First-principles data

formula & case & method & remark & result \\
\hline
bare β-Si3N4(10-10) & Cl atom (bonded to Si of the surface) of reacted AlMe2Cl (split into CH3Al (on N), CH3 (on Si) and Cl (on Si)), coverage 0.76 per nm² & r²SCAN+rVV10 & other products may be lower & bond length Cl-Si (to the surface) 2.06 Å; height above the adsorbate-free surface's top heavy atom 2.4 Å \\
dehydrated amorphous SiO2 with strained, exposed Si sites and 1.4 free OH/nm² & Cl atom (in Cl5Si2; bonded to Si; one of 5 alike) of reacted Si2Cl6 (split into Cl5Si2 (on O) and Cl (on Si)), coverage 0.69 per nm² & r²SCAN+rVV10 & one small patch, and a learned potential made the glass; the surface is metastable, as it has a lower form; other products may be lower & bond length Cl-Si 2.04 Å; height above the adsorbate-free surface's top heavy atom 2.1 Å \\
clean Ge(100)-p(2×2) surface with asymmetric dimers & Cl atom (in ClH2Si; bonded to Si) of reacted SiH2Cl2 (split into ClH2Si (on Ge) and Cl (on Ge)), coverage 0.78 per nm² & r²SCAN+rVV10 & other products may be lower & bond length Cl-Si 2.08 Å; height above the adsorbate-free surface's top heavy atom 1.5 Å \\
clean RuAl(110) slab & Cl atom (bonded to Si, and to Ru of the surface; one of 2 alike) of intact adsorbed SiH2Cl2, coverage 1.00 per nm² & r²SCAN+rVV10 & at best metastable, as a reacted form is lower & bond length Cl-Si 2.06 Å; bond length Cl-Ru (to the surface) 2.61 Å; height above the adsorbate-free surface's top heavy atom 2.7 Å \\